{"compound": "Pb3Ge4", "space_group": "R-3m", "system": "on the lattice of Sn3Ge4", "method": "DFT (r2SCAN)", "electronic density of states near the Fermi level (within about 0.4 eV) [states/eV per atom]": 0.117}
{"compound": "Ga2Rh3Ba", "space_group": "P6/mmm, no. 191", "method": "WC", "electronic density of states near the Fermi level (within about 0.2 eV) [states/eV per atom]": 0.428}
{"compound": "MgHfN2", "space_group": "R-3m", "system": "on the lattice of MgTiN2", "method": "DFT (r2SCAN)", "mean nearest-neighbour distance [Å]": 2.132, "mean bond length between the Hf site and its 6 nearest neighbours [Å]": 2.125}
{"compound": "Pt2TaSSe5", "space_group": "P3m1, no. 156", "system": "biaxially strained by -1.6% in the (0001) plane", "method": "HSE06+D3(BJ)", "electronic density of states near the Fermi level (within about 0.2 eV) [states/eV per atom]": 0.197, "E(ε) − E(0) [meV per atom]": 6.031, "average in-plane stress (tensile positive) [GPa]": -3.103}
{"compound": "Tl2Li2STe3", "space_group": "C2, no. 5", "system": "biaxially strained by -1% in the (001) plane", "method": "SCAN", "computed smallest valence-to-conduction band gap at the same k-point [eV]": 0.858}
{"compound": "GaAlNa2S4", "space_group": "I-4, no. 82", "method": "AM05", "remark": "without LO-TO splitting", "highest Γ-point phonon frequency [1/cm]": 450}
{"compound": "CuPtMg2", "space_group": "P4/mmm, no. 123", "method": "DFT (PBEsol)", "cell volume per atom [A^3/atom]": 15.2}
{"compound": "InZnY2", "space_group": "P4/mmm, no. 123", "system": "under uniaxial strain of +2.4% in the [001] direction, other dimensions fixed", "method": "DFT (r2SCAN)", "remark": "without LO-TO splitting", "highest Γ-point phonon frequency [1/cm]": 146}